Simulation summary

optB88-vdW predicts that Co substituting for Ni in Ni4AgIn in F-43m (1 in 16) (remark: doubtful: it includes the strain energy of another functional's geometry) has a substitution energy E$_{sub}$ of 0.35 eV. DFT-r2SCAN gives the As$_{\mathrm{Sn}}$ defect in Zr$_{3}$Sn in #221 (1 in 8) a lattice parameter along the a axis of 4.449 Å, a doped-site bond distance d$_{avg}$, averaged over the 12 nearest neighbours of 3.056 Å and an atomic volume change ΔΩ/Ω$_{0}$ of -1.305 %. DFT-r2SCAN predicts that V$_{2}$Fe$_{3}$Pt$_{3}$ in #47 (remark: doubtful) has a lattice parameter along the a axis of 3.775 Å, a lattice parameter b of 3.818 Å and a lattice constant c of 7.570 Å. TPSS predicts that AcHO$_{2}$ in #11 has an effective mass of electrons of 0.39 m0. DFT-r2SCAN gives the In$_{\mathrm{Hg}}$ defect in ordered Mg$_{0.5}$Hg$_{0.25}$Zn$_{0.25}$S in #156 (1 in 4) a computed width of the largest electronic gap close to E$_{F}$ of 1.697 eV and a computed energy of the lowest unoccupied state relative to the highest occupied state of 0.000 eV. DFT-HSE06 predicts that Fe substituting for Ni (8-fold site) in Ti3Ni4 in R-3 (1 in 16) has a substitution energy E$_{sub}$ of 1.23 eV. r2SCAN+D3(BJ) gives a sheet of Nb$_{2}$W$_{2}$O$_{11}$ in #166 (1 layer) an IP of 9.31 eV. SG4 gives the Hf$_{\mathrm{W}}$ defect in NbWCr$_{2}$ in #123 (1 in 8) a mean density of states in a window of roughly ±0.4 eV centred on E$_{F}$ of 0.738 states/eV per atom. MS0 gives the (110) Y$_{3}$Ag$_{8}$ surface in #12 (7.6 Å film) (remark: doubtful: it includes the strain energy of another functional's geometry) an E$_{surf}$ of 0.91 J/m². DFT-r2SCAN gives a neutral Ti vacancy in TiPt6In in P4/mmm (32-atom cell, from the pure elements) an E$_{f}$ of 4.67 eV. LDA+U predicts that the (100) TiWO$_{3}$ surface in #12 (10.4 Å film) has a mean density of states in a window of roughly ±0.2 eV centred on E$_{F}$ of 0.507 states/eV per atom. HISS gives the (100) Co$_{3}$Pt$_{4}$Ni$_{2}$ surface in #12 (7.8 Å film) a mean density of states in a window of roughly ±0.2 eV centred on E$_{F}$ of 0.248 states/eV per atom, a DOS spin polarization near E$_{F}$ of 11.28 % and a maximum local spin moment of 2.626 Bohr magnetons. DFT-r2SCAN gives the neutral v$_{\mathrm{V}}$ defect (6-fold site) in V$_{3}$Ni$_{4}$Si$_{4}$ in #71 (33-atom cell) a mean density of states in a window of roughly ±0.4 eV centred on E$_{F}$ of 0.626 states/eV per atom, a DOS spin polarization near E$_{F}$ of 24.34 % and a maximum local spin moment of 1.360 Bohr magnetons. r2SCAN+rVV10 gives Rb2AgCoCl6 in Fm-3m a computed width of the largest electronic gap close to E$_{F}$ of 1.175 eV and a computed energy of the lowest unoccupied state relative to the highest occupied state of 1.175 eV. DFT (LDA) gives the Na(Ca) defect in antiperovskite Ca3TlN (1 in 24) (remark: doubtful: it includes the strain energy of another functional's geometry) a substitution energy E$_{sub}$ of 1.49 eV. DFT-PBEsol predicts that ZrTaAg in #129 has an elastic constant C$_{33}$ of 184.7 GPa, an elastic constant C$_{44}$ of 70.33 GPa, a ν$_{VRH}$ of 0.336, a v$_{L}$ (polycrystal) of 4.360 km s⁻¹, an isotropic aggregate V$_{S}$ of 2.169 km s⁻¹ and a Debye temperature from elastic constants of 273.2 K. HSE12 predicts that the (010) ordered AlP$_{0.2}$As$_{0.2}$Sb$_{0.6}$ surface in #44 (4.2 Å film) has a computed electronic band gap of 1.99 eV. DFT-r2SCAN gives In$_{3}$Se$_{4}$ in #12 a V/N of 26.4 A^3/atom. DFT-HSE06 gives the (010) ordered Ga$_{0.2}$Al$_{0.8}$P$_{0.2}$As$_{0.8}$ surface in #8 (6.0 Å film) an EA of 4.86 eV. DFT-HSE06 gives the neutral V$_{\mathrm{Br}}$ defect (14-fold site) in ordered Cs$_{0.6}$Li$_{0.4}$Br in #44 (30-atom cell) an average nearest-neighbor outward relaxation at the defect site of 0.013 Å and a greatest distance moved by any host atom of 0.049 Å. DFT-HSE06 gives Sr$_{7}$In$_{3}$O$_{2}$ in #10 a mean density of states in a window of roughly ±0.4 eV centred on E$_{F}$ of 0.340 states/eV per atom. vdW-DF3-opt1 predicts that the neutral V$_{\mathrm{P}}$ defect in ordered Na$_{2}$AgP$_{0.5}$Sb$_{0.5}$ in #38 (32-atom cell) has a computed width of the largest electronic gap close to E$_{F}$ of 0.490 eV and a computed energy of the lowest unoccupied state relative to the highest occupied state of 0.000 eV. DFT-PBEsol gives the Co$_{\mathrm{Pt}}$ defect in Mg$_{6}$PtIn$_{2}$ in #157 (1 in 6) a substitution energy E$_{sub}$ of 2.51 eV. DFT-r2SCAN predicts that Ti$_{2}$WSeTe$_{5}$ in #8 has a computed electronic band gap of 0.00 eV.